Calculations on the gas-phase ligand exchange Cu(dmap)2 + SiH2I2 → Cu(dmap)I + SiH2IOCH(CH2N(CH3)2)(CH3) (dmap: 1-dimethylamino-2-propoxide) with ωB97X-D3(BJ) yield a transition-state entropy at 298 K and 1 bar (relative to the separated reactants, doublet path) of -202.7 J/(mol K) and a zero-point contribution to the transition-state enthalpy (relative to the separated reactants, doublet path) of 7.2 kJ/mol.
Calculations on the gas-phase oxidative addition of N2H4 to MoI4 to form Mo(NH2)2I4 with ωB97X-D3(BJ) yield a transition-state entropy at 298 K and 1 bar (relative to the separated reactants, triplet path, step 1 of 2) of -156.2 J/(mol K) and a zero-point contribution to the transition-state enthalpy (relative to the separated reactants, triplet path, step 1 of 2) of 6.5 kJ/mol.
Calculations on the ligand-exchange pathway from Pt(CH2CHCH2)2 + SiCl(CH3)3 to Pt(CH2CHCH2)Cl + Si(CH2CHCH2)(CH3)3 in the gas phase with ωB97X-D3(BJ) yield a transition-state entropy at 298 K and 1 bar (relative to the separated reactants, singlet path, step 1 of 2) of -171.4 J/(mol K) and a zero-point contribution to the transition-state enthalpy (relative to the separated reactants, singlet path, step 1 of 2) of 2.3 kJ/mol.